compound  space group  method  enthalpy of formation [eV per atom]
Li3NiFeSc3O8  C222, #21  r2SCAN+U  -2.8
lithium tungsten oxide (Li4WO5)  P-1, #2  r2SCAN+U  -2.4
intermetallic Ni3Be2  R-3m, #166  GGA-PBEsol  -0.4
intermetallic TaNb2Bi  I4/mmm, #139  r²SCAN  0.0
intermetallic LaNi2In2  C2/m, #12  r²SCAN  -0.4
CoSb2-type IrN2  -  r2SCAN+rVV10  0.2
Ga3BN4  Cm  r²SCAN  -0.6
intermetallic Mg24Pt16Zn9  R3m, #160  r²SCAN  -0.7